Calculated properties

Within DFT (r2SCAN), Sm3Ga5O12 (Ia-3d) is found to have a field gradient Vzz (O) of 6.51 ×10²¹ V/m², a field gradient's asymmetry (O) of 0.61, a quadrupole coupling size (O) of 4.03 MHz and a highest NQR line (O) of 1.14 MHz.

orthorhombic ZrIrGa4 (Cmcm) was studied in DFT (r2SCAN), where its unscreened plasma energy of free electrons equals 3.88 eV, its least unscreened plasma energy over polarisations equals 2.86 eV, its lowest plasmon equals 16.67 eV, its sunlight absorbed by an opaque piece equals 40 %, its daylight through a 10 nm film equals 17 % and its width of hyperbolic range equals 0.00 eV.

HfNbGe2Sb2 (P4mm) was studied in DFT (r2SCAN), where its mean interband ε2 from 800 to 2500 nm equals 18.

monoclinic CoTi2O5 (C2/c) was studied in r²SCAN+U, where its electron density of states mass equals 9.4 m_e, its effective density of conduction states at 300 K equals 7.3e+20 per cm³, its distance to the next conduction band of its spin equals 0.01 eV, its hole mass equals 2.5 m_e, its hole density of states mass equals 3.3 m_e and its effective density of valence states at 300 K equals 1.5e+20 per cm³.

triclinic Li2CrV(PO4)2(OH)2 (P-1) was studied in r²SCAN+U, where its mean electron effective mass equals 12.00 m_e.

Within DFT (r2SCAN), orthorhombic ScCoAl2 (Pnma) is found to have a plasma frequency of 1.40 eV, a rms Fermi velocity of 1.87 ×10⁵ m/s, a resistivity times mean free path of 51.3 ×10⁻¹⁶ Ω m², a lowest plasma frequency of 0.93 eV, a highest plasma frequency of 2.00 eV and a resistivity times mean free path along best axis of 27.1 ×10⁻¹⁶ Ω m².

KBa2BiO5 (Immm) was studied in DFT (r2SCAN), where its electron mass (along a) equals 0.62 m_e, its electron mass (along c) equals 0.75 m_e and its electron mass (along b) equals 2.5 m_e.

Within DFT (r2SCAN), cubic RaNp2N4 (Fd-3m) is found to have a formation energy of -1.3 eV/atom.